{"formula": "La2IrAgC", "sg": "P4/mmm", "xc": "r2SCAN", "heat of formation [eV/atom]": -0.52}